Calculated properties

According to DFT-HSE06, Fe2Co2Ga [R-3m] has a net magnetic moment μ of 1.82 Bohr magnetons per atom.